According to LAK on r²SCAN geometries, an H atom (neighbours Ga at 1.67 Å (which has 3 O), Zn at 1.77 Å (3 O); nearest O at 2.67 and 2.74 Å) at an O vacancy holding two H (charge +2; as one H on metal and a hydroxyl; the missing O was bonded to 2 In, 1 Ga and 1 Zn; nearest metals Ga at 1.7 Å, Zn at 2.0 Å, In at 2.6 Å, In at 2.9 Å and Ga at 3.1 Å) in low-density amorphous InGaZnO4 (5.53 g/cm³) (remark: such values missed their lab check, which had only other elements; a learned potential made the glass) has a quadrupole coupling C_Q of ²H of 0.077 MHz and a field-gradient asymmetry η of 0.08.